compound, space group, functional, result
ZnRhF7, No. 74, r²SCAN, energy of formation -1.91 eV/atom
Y3RhSb3, No. 156, r²SCAN, density 6.39 g/cm³; energy above competing phases 43 meV/atom; cohesive energy 4.87 eV/atom; states at Fermi level 0.34 per eV per atom